Computed values

| Formula | System | Method | Remark | ΔE_ads relative to the clean surface (positive = weaker adsorption) [eV] |
|---|---|---|---|---|
| COOH* on Mo(321) with C5H5 preadsorbed at 2.4 nm⁻² | 1.67 nm² cell | r²SCAN+rVV10//rev-vdW-DF2 | the same calculation in rev-vdW-DF2 missed its lab check on clean surfaces; the layer has a lower arrangement that the search missed; the clean surface's cell may differ in width | 0.33 |
| H atom adsorbed on Ru(0001) precovered with 2.5 methylcyclopentadienyl (MeCp) groups per nm² | 1.59 nm² cell | RPBE//rev-vdW-DF2 | the same calculation in rev-vdW-DF2 missed its lab check on clean surfaces; the clean surface's cell may differ in width | 0.07 |
| NH2NH* on Rh(111) with C5H5 preadsorbed at 1.3 nm⁻² | 1.57 nm² cell | optB88-vdW//rev-vdW-DF2 | the same calculation in rev-vdW-DF2 missed its lab check on clean surfaces; the clean surface's cell may differ in width | 0.22 |